Calculated properties

[optB88-vdW//r2SCAN+rVV10] methylated amorphous SiO2 (a model of SiOCH), with 2.8 Si-CH3 and 1.4 OH per nm², MoCl5 adsorbed on a full inhibitor layer of bis(dimethylamino)dimethylsilane (bound by SiMe2(NMe2)2 + H* → SiC4H12N* + C2H7N; 0.7 per nm²), 1.45 nm² cell (remark: not checked against measurements; one patch of a glass that a learned potential made; the adsorbed precursor is ionized, so this holds only at about one per cell; the slab may have a lower form): molecular adsorption energy (negative if bound) = -1.03 eV
[r2SCAN+rVV10] β-Si3N4(0001) with 6.0 Cl and 6.0 NH per nm², butanethiol adsorbed, 1.50 nm² cell (remark: not checked against measurements): molecular adsorption energy (negative if bound) = -0.37 eV
[r2SCAN+rVV10] clean ruthenium (0001) surface, (diisopropylamino)silane adsorbed, simulation cell cross-section 1.01 nm² (remark: a lower, reacted state exists): molecular adsorption energy (negative if bound) = -1.07 eV
[optB88-vdW//r2SCAN+rVV10] amorphous HfO₂ with 6.7 OH per 100 Å² of surface, Mo(C6H6)2 adsorbed, simulation cell cross-section 1.19 nm² (remark: not checked against measurements; a structure isn't fully relaxed; one patch of a glass that a learned potential made): molecular adsorption energy (negative if bound) = -1.24 eV
[optB88-vdW//r2SCAN+rVV10] clean tungsten (110) surface, ZrCl4 adsorbed on a full inhibitor layer of aniline (bound by aniline → C6H6N* + ½ H2; 2.0 per nm²), simulation cell cross-section 1.48 nm² (remark: not checked against measurements; the reference layer relaxed to a lower form): molecular adsorption energy (negative if bound) = -2.09 eV